According to vdW-DF, the (001) iron metagermanate clinopyroxene surface (C2/c) (10.0 Å thick film) has an ionization potential (IP) of 4.71 eV.
According to r2SCAN, the (100) Cs2PbF2Cl2 surface (I4/mmm) (9.7 Å thick film) has an ionization potential (IP) of 5.56 eV.
At the HSE06 level, the (11-20) InGa2B2P5 surface (R3m) (5.4 Å thick film) (remark: doubtful: the cells may differ in a second way, such as a distortion that only some of them made, so their differences needn't come from the stated change) shows an ionization potential (IP) of 4.75 eV.
According to vdW-DF-cx, the (001) lutetium niobate surface (C2/m) (20.2 Å thick film) has an ionization potential (IP) of 6.99 eV.